DFT results

[r2SCAN] BaIrRhSn2 (I-4m2): lattice constant a = 4.488 Å, lattice constant c = 12.01 Å, density = 9.201 g/cm³, mean distance to the nearest neighbour = 2.808 Å
[PET-MAD-S 1.6 (machine-learned potential)] Br2I2InPbTl (Cm): energy of formation = -0.94 eV/atom
[PET-OMat-S (machine-learned potential)] ordered MgSiP1.5As0.5 (C2): lowest optical phonon at the zone centre (negative if imaginary) = 102.5 cm⁻¹
[WC] Fe2MoNSc (P4/mmm) (remark: doubtful: it includes the strain energy of another functional's geometry): energy of formation = -0.33 eV/atom
[optB88-vdW] PtS2SnTe2 (P2/m): bulk modulus = 35 GPa
[DSH] MgO3Sn (P2_1/m), uniaxial strain ε = -1.6% along [010]: computed band gap = 5.96 eV; vs experiment: MgO3Sn (phase not stated): optical gap 3.38 eV (film, direct allowed, spray-deposited from 1:1 Mg:Sn solution, annealed at 500 C, Tauc plot)
[OFR2] YHOSe (P21/m), -4.5% biaxial strain in the (001) plane, other dimensions held: energy relative to the unstrained cell = 41.96 meV/atom, mean in-plane stress, positive in tension = -9.842 GPa
[HSE06] NiPtRu2 (Pmmm): computed band gap = 0.00 eV
[HSE06] CGe5Sn2 (R3m): volume = 21.8 Å³/atom
[PBEsol] CuSn4 (Ccce), uniaxial strain ε = +2% along [010]: volume = 23.6 Å³/atom
[PBEsol] IrPtZnZr (I-4m2): bulk modulus = 213 GPa
[HSE06] SnPbBe2SeTe3 (Pm): volume = 27.9 Å³/atom
[r2SCAN] Ga2AlPSb2 (I-4m2), on the lattice of Ga2AlPAs2: computed smallest direct gap = 0.630 eV
[r2SCAN] ordered Ga0.5In0.5S (R3m): energy of formation = -0.55 eV/atom
[PET-OMAD-S (machine-learned potential)] CsRb4Cl5 (Immm): energy of formation = -1.98 eV/atom
[r2SCAN] AlBa2O6Ta (Pmmm), at the lattice parameters of Pb2AlTaO6: computed smallest direct gap = 1.626 eV
[PET-MAD-S 1.6 (machine-learned potential)] C3Nb3TaTi2 (P3m1): energy of formation = -0.71 eV/atom
[r2SCAN] Hg2S3Se3Zn4 (P3m1), uniaxial strain ε = +2% along [0001] (remark: without LO-TO splitting): top optical phonon = 324 cm-1
[QSGW] ordered In0.25Ga0.75P0.25As0.75 (Pmm2): computed smallest direct gap = 1.621 eV
[AM05+SOC] Ni5Pt (P-6m2): density of states within about 0.2 eV of the Fermi level = 2.011 states/eV per atom, largest spin moment on one atom = 0.694 μB, largest orbital moment on one atom, in size = 0.061 μB
[r²SCAN+D3(BJ)] ordered MoSSe0.5Te0.5 (Cm), (100) in-plane biaxial strain of -1%: lattice constant a = 13.12 Å, lattice constant b = 3.260 Å, lattice constant c = 5.634 Å, density = 6.436 g/cm³, mean distance to the nearest neighbour = 2.471 Å, shortest distance from S to its first shell of neighbours = 2.401 Å
[PBEsol] Br2Cs (C2/m), at the lattice parameters of FrBr2: lowest optical phonon at the zone centre (negative if imaginary) = 13.19 cm⁻¹
[HISS] As2AuIn3Te2 (P-4m2), P = 8 GPa: computed smallest direct gap = 0.696 eV
[PBEsol] As2Li4Sr (R-3m): elastic Debye temperature = 391.8 K